DFT results

[r2SCAN+rVV10] Mo(CO)₆ on a-SiO₂ with 4.1 F per nm², coverage 0.69 per nm², intact (remark: one small patch, and a learned potential made the glass; the surface is metastable, as it has a lower form): Q_Bader(adsorbate), net = 0.00 e, vacuum level shift ΔE_vac due to adsorption = -0.06 eV
[rev-vdW-DF2] cyclo[CH(Si)CHCHCHCH] adsorbed on Mo/Si-terminated tetragonal MoSi2(110): adsorbate net charge from Bader charge analysis = -0.19 e, adsorption-induced work function shift Δφ for a surface area of 1.25 nm² per adsorbate = -0.41 eV, top harmonic vibrational frequency of the adsorbed species = 3133 1/cm
[rev-vdW-DF2] TaH2Cp adsorbed on N-terminated ε-TaN(10-11): adsorbate net charge from Bader charge analysis = 0.31 e, adsorption-induced work function shift Δφ for a surface area of 1.12 nm² per adsorbate = -0.47 eV, top harmonic vibrational frequency of the adsorbed species = 3166 1/cm
[rev-vdW-DF2] HCOO* on F-precovered Mo(110), 10.7 F nm⁻², 1.12 nm² cell (remark: the layer rearranges into a higher form than its reference, and a lower one may exist; the layer has a lower arrangement that the search missed): adsorbate net charge from Bader charge analysis = -1.10 e, ΔΦ (after minus before adsorption) = 0.05 eV, top harmonic vibrational frequency of the adsorbed species = 3030 1/cm
[r2SCAN+rVV10] atomic H adsorbed on amorphous Si3N4 with 4.3 F and 4.3 NH per nm², coverage 0.86 per nm² (remark: one small patch, and a learned potential made the glass; the surface is metastable, as it has a lower form): Q_Bader(adsorbate), net = 0.44 e, vacuum level shift ΔE_vac due to adsorption = -0.09 eV, modulus of the adsorbate's Hirshfeld-projected spin magnetic moment = 0.00 μB
[r2SCAN+rVV10] SiMe3(NMe2) adsorbed on hydroxylated β-Ga2O3(010), with 5.8 terminal OH and 5.8 bridging OH per nm², coverage 0.73 per nm², intact: Q_Bader(adsorbate), net = 0.07 e, vacuum level shift ΔE_vac due to adsorption = -0.33 eV
[r2SCAN+rVV10] (3-aminopropyl)triethoxysilane adsorbed on bare W(110), coverage 0.67 per nm², intact: Q_Bader(adsorbate), net = -0.25 e, change in surface work function due to the adsorbate = -1.91 eV
[rev-vdW-DF2] CH₃N(CH)CH₃/NiAl(110) with mixed Al/Ni termination: adsorbate net charge from Bader charge analysis = -1.06 e, adsorption-induced work function shift Δφ for a surface area of 0.94 nm² per adsorbate = -0.87 eV, top harmonic vibrational frequency of the adsorbed species = 3010 1/cm
[r2SCAN+rVV10] BCl₃ + bare wurtzite ZnO(10-10) system, coverage 0.75 per nm², intact (remark: at best metastable, as a reacted form is lower in r2SCAN+rVV10): Q_Bader(adsorbate), net = 0.12 e, vacuum level shift ΔE_vac due to adsorption = 0.34 eV
[rev-vdW-DF2] SiH2F adsorbed on Si-terminated C49-TiSi2(021) (axes a < c < b): adsorbate net charge from Bader charge analysis = -0.24 e, adsorption-induced work function shift Δφ for a surface area of 1.36 nm² per adsorbate = -0.04 eV, top harmonic vibrational frequency of the adsorbed species = 2175 1/cm
[rev-vdW-DF2] c-CH(SiH₂)CHCHCHCH on CoSi₂(110) with mixed Co/Si termination: adsorbate net charge from Bader charge analysis = -1.06 e, adsorption-induced work function shift Δφ for a surface area of 1.21 nm² per adsorbate = -0.57 eV, top harmonic vibrational frequency of the adsorbed species = 3102 1/cm
[r2SCAN+rVV10] BuPO3H2 adsorbed on TiN(111), with a full layer of O in the places of the next N, coverage 0.68 per nm², intact (remark: an idealized termination; at best metastable, as a reacted form is lower in r2SCAN+rVV10; a bond of the surface opens): Q_Bader(adsorbate), net = 0.13 e, change in surface work function due to the adsorbate = -1.39 eV
[r2SCAN+rVV10] BF₃/Rh(111), clean surface, coverage 1.01 per nm², intact: Q_Bader(adsorbate), net = -0.08 e, change in surface work function due to the adsorbate = -0.11 eV
[r2SCAN+rVV10] H adatom on clean GaN(10-10), coverage 1.01 per nm²: Q_Bader(adsorbate), net = 0.36 e, vacuum level shift ΔE_vac due to adsorption = -0.17 eV, modulus of the adsorbate's Hirshfeld-projected spin magnetic moment = 0.01 μB
[rev-vdW-DF2] CH₄ adsorbed on Ir(111) with a precoverage of 7.8 CH₃ nm⁻², 1.03 nm² cell: adsorbate net charge from Bader charge analysis = 0.00 e, ΔΦ (after minus before adsorption) = -0.01 eV, top harmonic vibrational frequency of the adsorbed species = 3060 1/cm
[rev-vdW-DF2] atomic H adsorbed on Ru(0001) precovered with 1.3 cymene per nm², 1.59 nm² cell, cymene: p-cymene: adsorbate net charge from Bader charge analysis = -0.28 e, ΔΦ (after minus before adsorption) = 0.00 eV, top harmonic vibrational frequency of the adsorbed species = 1080 1/cm
[rev-vdW-DF2] adsorbed TaHBr₄ on Al-terminated Al₃Ta(110): adsorbate net charge from Bader charge analysis = -2.08 e, adsorption-induced work function shift Δφ for a surface area of 1.4 nm² per adsorbate = 0.95 eV, top harmonic vibrational frequency of the adsorbed species = 1519 1/cm
[r2SCAN+rVV10] BCl₃ on the fully Si–CH₃ terminated Si(111) surface, coverage 0.87 per nm², intact: Q_Bader(adsorbate), net = -0.01 e, vacuum level shift ΔE_vac due to adsorption = 0.03 eV
[r2SCAN+rVV10] ZnEt2 adsorbed on bare Al(111), coverage 0.91 per nm², intact (remark: at best metastable, as a reacted form is lower in r2SCAN+rVV10; some Bader basins are ill defined): Q_Bader(adsorbate), net = -0.53 e
[r2SCAN+rVV10] InCl₃ adsorbed on the hydroxylated α-Al₂O₃ (0001) surface (15.3 bridging OH nm⁻²), coverage 0.73 per nm², intact: Q_Bader(adsorbate), net = -0.11 e, vacuum level shift ΔE_vac due to adsorption = 1.89 eV
[r2SCAN+rVV10] H₂O adsorbed on a clean 4H-SiC (11-20) slab, coverage 0.93 per nm², intact (remark: the search probably missed a loosely bound state; at best metastable, as a reacted form is lower in r2SCAN+rVV10): Q_Bader(adsorbate), net = 0.16 e, vacuum level shift ΔE_vac due to adsorption = -0.34 eV, modulus of the adsorbate's Hirshfeld-projected spin magnetic moment = 0.03 μB
[rev-vdW-DF2] Al(CH3CH(CH2)CH3)(Me-amd) adsorbed on Al-terminated θ-CuAl2(001), Me-amd: N,N'-dimethylacetamidinate: adsorbate net charge from Bader charge analysis = -1.11 e, adsorption-induced work function shift Δφ for a surface area of 1.83 nm² per adsorbate = -0.41 eV, top harmonic vibrational frequency of the adsorbed species = 3007 1/cm
[r2SCAN+rVV10] NiCp2 adsorbed on hydroxylated monoclinic ZrO2(-111), with 4.5 bridging OH per nm², coverage 0.75 per nm², intact: Q_Bader(adsorbate), net = 0.04 e, vacuum level shift ΔE_vac due to adsorption = -0.30 eV, modulus of the adsorbate's Hirshfeld-projected spin magnetic moment = 1.96 μB
[r2SCAN+rVV10] GeH₄* on m-HfO₂(001) fluorinated with 7.6 bridging F per nm², coverage 0.95 per nm², intact (remark: one of several forms of this termination; the surface is metastable, as it has a lower form): Q_Bader(adsorbate), net = 0.07 e, vacuum level shift ΔE_vac due to adsorption = -0.46 eV